Calculated properties

r2SCAN ΔSCF run on Si-I, fluorine interstitial paired with a tellurium substitutional, charge +1, atom: Te with 4 Si at 2.60 to 2.87 Å, part of the defect (remark: such values missed their lab check, which had only other elements; one k-point can split like atoms by about 0.3 eV) finished: core-level Te 3d binding-energy shift (relative to Te on Si's site at charge +2) = -0.65 eV, initial-state part of the Te 3d shift (relative to Te on Si's site at charge +2) = -0.71 eV, final-state (screening) part of the Te 3d shift (relative to Te on Si's site at charge +2) = 0.06 eV